{"compound": "ordered Mg₀.₄Zn₀.₆S₀.₈Te₀.₂", "space_group": "R3m", "system": "-1.5% biaxial strain in the (0001) plane", "method": "hybrid DFT (HSE06)", "computed band gap [eV]": 1.06}
{"compound": "Au1 Co1 S2", "space_group": "P6₃/mmc", "method": "hybrid DFT (HSE06)", "computed band gap [eV]": 1.29}